First-principles data

| compound | symmetry | functional | pressure coefficient of the highest zone-center phonon frequency [cm⁻¹ per GPa] | Grüneisen constant of the highest-wavenumber vibration at the Brillouin zone centre | pressure coefficient of the highest-frequency Raman mode [cm⁻¹ per GPa] | lowest mode Grüneisen parameter among Γ-point phonons above 50 cm⁻¹ | bulk modulus K under hydrostatic loading [GPa] | highest zone-centre vibrational wavenumber excluding the longitudinal-optical (LO) shift [cm⁻¹] |
|---|---|---|---|---|---|---|---|---|
| CaMoO3 | Pnma | r2SCAN+U | 4.64 | 1.05 | 4.64 | 0.34 | 177 | 782 |
| C₆Nb₅Zr | C2/m, monoclinic | DFT (r2SCAN) | 2.79 | 1.24 | 2.79 | 1.24 | 297 | 666 |